When VSn2S4Se2 in Cm (FM) is calculated with GAM, the magnetic moment per atom is 0.11 Bohr magnetons per atom.
When LaMnSbO6 in P312 (under 6 GPa pressure) is calculated with PBEsol, the magnetic moment per atom is 0.33 Bohr magnetons per atom.
When LaV2O6 in C2/m is calculated with vdW-DF2, the magnetic moment per atom is 0.11 Bohr magnetons per atom.
We ran PBEsol on CaMn2Sb2 in P-3m1 (+2% biaxial strain in the (0001) plane) (remark: not the ground state) and found that its magnetic moment per atom is 1.23 Bohr magnetons per atom.
We ran HISS on Mn3Si in Pm-3n (at 4 GPa) and found that its magnetic moment per atom is 3.04 Bohr magnetons per atom.
We ran PBEsol on MoAu5 in P2/m (biaxially strained by -0.8% in the (001) plane) and found that its magnetic moment per atom is 0.00 Bohr magnetons per atom.
We ran HISS on C4H16Cl4FeN2 in P21/c (under 1 GPa pressure) and found that its magnetic moment per atom is 0.15 Bohr magnetons per atom.
When Ta2Re2STe7 in P3m1 (constrained to the V2Re2STe7 lattice) is calculated with PBEsol, the magnetic moment per atom is 0.05 Bohr magnetons per atom.
When PuPd2Si2 in I4/mmm (biaxially strained by +0.8% in the (110) plane) is calculated with HSE06, the magnetic moment per atom is 0.00 Bohr magnetons per atom.
When WCo3CuAl3 in P4mm is calculated with PBEsol, the magnetic moment per atom is 0.39 Bohr magnetons per atom.
We ran N12 on Ti2RuNi2Pt5 in P4/mmm and found that its magnetic moment per atom is 0.04 Bohr magnetons per atom.
When InCrGaF6 in C2 is calculated with HISS, the magnetic moment per atom is 0.44 Bohr magnetons per atom.
We ran LDA on Sc2Fe2CSn2 in C2/m (spins alternating (010) planes) and found that its magnetic moment per atom is 0.00 Bohr magnetons per atom.
We ran LDA on Mn2AlB2 MAB phase (magnetic moments in a 120° spiral) and found that its magnetic moment per atom is 0.00 Bohr magnetons per atom.
We ran r²SCAN on CrZrN2 in C2/m (↑↑ spin arrangement) and found that its magnetic moment per atom is 0.65 Bohr magnetons per atom.
We ran r²SCAN on ZrCuAl in Imma (remark: doubtful) and found that its magnetic moment per atom is 0.35 Bohr magnetons per atom.